{"compound": "amorphous Si3N4 with surface densities of 4.3 NH2 and 4.3 NH per nm²", "system": "reaction RuO4 → RuO4* (in which the surface's Si-N bond parts) at a full inhibitor layer of HCOOH (bound by HCOOH + NH2* → CHO2* + NH3; 4.3 per nm²), lateral cell area: 1.16 nm²", "method": "r²SCAN+rVV10", "remark": "not checked against measurements; from a constrained structure, not a true saddle; its edge-sharing tetrahedra may be unusually reactive; one patch of a glass that a learned potential made; other bonds change too; the slab has a lower form", "ΔETS (vs. separated reactants) [eV]": 2.95, "Ea from the adsorbed state [eV]": 3.48, "shift of the transition-state energy by the inhibitor, inhibited less uninhibited surface, each at its best site [eV]": 2.55}
{"compound": "bare Ru(0001)", "system": "reaction HfCp(NMe2)3 → Hf(C5H5)(NMe2)2* + NMe2* (HfCp(NMe2)3 = (cyclopentadienyl)tris(dimethylamido)hafnium) at a full inhibitor layer of 1,3-dimethylimidazol-2-ylidene (bound by IMe → C5H7N2* + ½ H2; 3.8 per nm²), 1.57 nm² cell", "method": "optB88-vdW//r²SCAN+rVV10", "remark": "not checked against measurements; a surface atom is drawn up, over an unknown barrier; from a constrained structure, not a true saddle", "ΔETS (vs. separated reactants) [eV]": 4.59, "Ea from the adsorbed state [eV]": 5.45, "shift of the transition-state energy by the inhibitor, inhibited less uninhibited surface, each at its best site [eV]": 6.30}
{"compound": "methylated amorphous SiO2 (a model of SiOCH), with 2.8 Si-CH3 and 1.4 OH per nm²", "system": "reaction O-H* + CoCp2 → O-Co(C5H5)* + CpH (CoCp2 = bis(cyclopentadienyl)cobalt) at a full inhibitor layer of acetic acid (bound by AcOH + OH* → C2H3O2* + H2O; 0.7 per nm²), 1.45 nm² cell", "method": "HSE06-D3(BJ)//r²SCAN+rVV10", "remark": "not checked against measurements; from a constrained structure, not a true saddle; one patch of a glass that a learned potential made; the slab may have a lower form; the true top may be higher", "ΔETS (vs. separated reactants) [eV]": 0.99, "Ea from the adsorbed state [eV]": 1.62, "shift of the transition-state energy by the inhibitor, inhibited less uninhibited surface, each at its best site [eV]": 0.64}
{"compound": "amorphous HfO2 with 6.7 OH/nm²", "system": "reaction [C6H6N]* + HfCp2Cl2 → Cl* + [C6H6N]Hf(C5H5)2Cl (HfCp2Cl2 = dichlorobis(cyclopentadienyl)hafnium) at a full inhibitor layer of aniline (bound by aniline + OH* → C6H6N* + H2O; 4.2 per nm²), less one molecule per cell,, lateral cell area: 1.19 nm²", "method": "ωB97M-V//r²SCAN+rVV10", "remark": "not checked against measurements; from a constrained structure, not a true saddle; one patch of a glass that a learned potential made", "ΔETS (vs. separated reactants) [eV]": 0.90, "Ea from the adsorbed state [eV]": 2.00}
{"compound": "clean Cu(111) surface", "system": "reaction [C4H9S]* + CoCp2 → C5H5* + [C4H9S]Co(C5H5) (CoCp2 = bis(cyclopentadienyl)cobalt) at a full inhibitor layer of butanethiol (bound by BuSH → C4H9S* + ½ H2; 6.1 per nm²), lateral cell area: 1.48 nm²", "method": "r²SCAN+rVV10", "remark": "not checked against measurements; an inhibitor lifts off the surface, over an unknown barrier; from a constrained structure, not a true saddle", "ΔETS (vs. separated reactants) [eV]": 4.44, "Ea from the adsorbed state [eV]": 4.77}
{"compound": "bare TiN(100)", "system": "reaction [C6H6N]* + MoO2Cl2 → Cl* + [C6H6N]MoO2Cl at a full inhibitor layer of aniline (bound by aniline → C6H6N* + ½ H2; 4.5 per nm²), 1.78 nm² cell", "method": "rev-vdW-DF2//r²SCAN+rVV10", "remark": "not checked against measurements; from a constrained structure, not a true saddle; the top may be a constrained point on the way into the layer", "ΔETS (vs. separated reactants) [eV]": 1.33}
{"compound": "organosilicate glass (SiCOH) in porous form (methyl:Si = 2:3, cell formula Si27C18O45H54)", "system": "reaction Si-O + HCl → Si-Cl + H-O of one molecule with one Si-O bond, at one 1.63 Å bond selected for a low product energy, attacked Si coordinated by 3 O and 1 C, leaving O by 2 Si, Si–O–Si angle 151°", "method": "r²SCAN+rVV10", "remark": "barely checked against measurements; the glass is a bond-switching model; probably about 0.2 eV too low, to judge by coupled cluster on molecules", "energy of the transition state with respect to the separated reactants (free molecule and glass) [eV]": 0.89, "ΔE‡ relative to the molecule's lowest minimum beside the bond [eV]": 1.26}
{"compound": "amorphous Al2O3 with 7.2 OH/nm²", "system": "reaction [C2H3O2]* + AlMe3 → Me* + [C2H3O2]AlMe2* (AlMe3 = trimethylaluminium) at a full inhibitor layer of acetic acid (bound by AcOH + OH* → C2H3O2* + H2O; 5.4 per nm²), lateral cell area: 1.11 nm²", "method": "ωB97M-V//r²SCAN+rVV10", "remark": "not checked against measurements; from a constrained structure, not a true saddle; one patch of a glass that a learned potential made; the reference layer relaxed to a lower form; the slab has a lower form", "ΔETS (vs. separated reactants) [eV]": 0.65, "Ea from the adsorbed state [eV]": 2.00}
{"compound": "clean Pt(111) surface", "system": "reaction Ru(tmm)(CO)3 → C7H5O3Ru* + H* (by C-H scission; Ru(tmm)(CO)3 = tricarbonyl(trimethylenemethane)ruthenium), lateral cell area: 1.07 nm²", "method": "r²SCAN+rVV10", "remark": "this method missed its lab check on barriers; its electronic state is in doubt", "ΔETS (vs. separated reactants) [eV]": -3.03}
{"compound": "bare W(110)", "system": "reaction Hf(MeCp)2Me(OMe) → C14H19HfO* + H* (by C-H scission; Hf(MeCp)2Me(OMe) = methoxo(methyl)bis(methylcyclopentadienyl)hafnium) at a full inhibitor layer of butylphosphonic acid (bound by BuPO3H2 → PC4H10O3* + ½ H2; 5.4 per nm²), 1.48 nm² cell", "method": "optB88-vdW//r²SCAN+rVV10", "remark": "not checked against measurements; from a constrained structure, not a true saddle; the inhibitors move aside, over an unknown barrier", "ΔETS (vs. separated reactants) [eV]": 7.75, "Ea from the adsorbed state [eV]": 8.57, "shift of the transition-state energy by the inhibitor, inhibited less uninhibited surface, each at its best site [eV]": 9.99}
{"compound": "amorphous TiO2 with 4.1 OH/nm²", "system": "reaction MoCl5 → MoCl4* + Cl* at a full inhibitor layer of butanethiol (bound by BuSH + OH* → C4H9S* + H2O; 2.7 per nm²), lateral cell area: 1.46 nm²", "method": "r²SCAN+rVV10", "remark": "not checked against measurements; from a constrained structure, not a true saddle; one patch of a glass that a learned potential made", "ΔETS (vs. separated reactants) [eV]": -0.67, "Ea from the adsorbed state [eV]": 0.95, "shift of the transition-state energy by the inhibitor, inhibited less uninhibited surface, each at its best site [eV]": 0.74}
{"compound": "bare Co(0001)", "system": "reaction Hf(NMe2)4 → C8H23HfN4* + H* (by C-H scission; Hf(NMe2)4 = tetrakis(dimethylamido)hafnium) at a full inhibitor layer of aniline (bound by aniline → C6H6N* + ½ H2; 2.0 per nm²), less one molecule per cell,, 1.47 nm² cell", "method": "rev-vdW-DF2//r²SCAN+rVV10", "remark": "not checked against measurements", "ΔETS (vs. separated reactants) [eV]": -0.45, "Ea from the adsorbed state [eV]": 0.60}